DFT results

| compound | symmetry | case | functional | result |
|---|---|---|---|---|
| MgYNi2Si2 | P-3m1, #164 | - | DFT-r2SCAN | resistivity from phonons at 300 K (in the basal plane) 16.49 μΩ cm; resistivity from phonons at 300 K (along c) 42.11 μΩ cm; electron-phonon coupling constant λ 0.522; electrons' mean free path at 300 K 5.976 nm |
| RuNi | P3m1 | - | DFT-r2SCAN | resistivity from phonons at 300 K (in the basal plane) 18.20 μΩ cm; resistivity from phonons at 300 K (along c) 32.04 μΩ cm; electron-phonon coupling constant λ 0.605; electrons' mean free path at 300 K 3.039 nm |
| WCu5 | P-62m | on the lattice of WRu5 | DFT-r2SCAN | resistivity from phonons at 300 K (in the basal plane) 44.10 μΩ cm; resistivity from phonons at 300 K (along c) 49.52 μΩ cm; electron-phonon coupling constant λ 0.254; electrons' mean free path at 300 K 6.125 nm |
| Au3Al | R-3m, #166 | - | DFT-PBEsol | resistivity from phonons at 300 K (in the basal plane) 10.09 μΩ cm; resistivity from phonons at 300 K (along c) 12.67 μΩ cm; electron-phonon coupling constant λ 0.324; electrons' mean free path at 300 K 14.83 nm |
| NbPd2Al | P4/mmm, #123 | - | DFT-r2SCAN | resistivity from phonons at 300 K (in the basal plane) 14.39 μΩ cm; resistivity from phonons at 300 K (along c) 20.01 μΩ cm; electron-phonon coupling constant λ 0.455; electrons' mean free path at 300 K 7.380 nm |
| HfZr2Al | I4/mmm, #139 | - | DFT-r2SCAN | resistivity from phonons at 300 K (in the basal plane) 31.38 μΩ cm; resistivity from phonons at 300 K (along c) 101.6 μΩ cm; electron-phonon coupling constant λ 0.532; electrons' mean free path at 300 K 3.713 nm |
| MAX-phase Nb2GaC | - | - | DFT-PBEsol | resistivity from phonons at 300 K (in the basal plane) 16.74 μΩ cm; resistivity from phonons at 300 K (along c) 41.16 μΩ cm; electron-phonon coupling constant λ 0.384; electrons' mean free path at 300 K 6.621 nm |
| Ti4SnC2Se | P-6m2 | - | DFT-r2SCAN | resistivity from phonons at 300 K (in the basal plane) 21.39 μΩ cm; electron-phonon coupling constant λ 0.303; electrons' mean free path at 300 K 7.160 nm |
| Ca2CuAl7 | P4mm, #99 | - | DFT-r2SCAN | resistivity from phonons at 300 K (in the basal plane) 9.263 μΩ cm; resistivity from phonons at 300 K (along c) 90.41 μΩ cm; electron-phonon coupling constant λ 0.245; electrons' mean free path at 300 K 18.18 nm |
| YPdAl5 | P4/mmm, #123 | on the lattice of YNiAl5 | DFT-PBEsol | resistivity from phonons at 300 K (in the basal plane) 7.854 μΩ cm; resistivity from phonons at 300 K (along c) 17.32 μΩ cm; electron-phonon coupling constant λ 0.242; electrons' mean free path at 300 K 17.03 nm |
| LaCo2BGe | I4mm | - | DFT-r2SCAN | resistivity from phonons at 300 K (in the basal plane) 53.40 μΩ cm; resistivity from phonons at 300 K (along c) 20.20 μΩ cm; electron-phonon coupling constant λ 0.333; electrons' mean free path at 300 K 5.051 nm |
| IrPd3Cu4 | P4/mmm, #123 | - | DFT-r2SCAN | resistivity from phonons at 300 K (in the basal plane) 11.92 μΩ cm; resistivity from phonons at 300 K (along c) 23.22 μΩ cm; electron-phonon coupling constant λ 0.374; electrons' mean free path at 300 K 7.596 nm |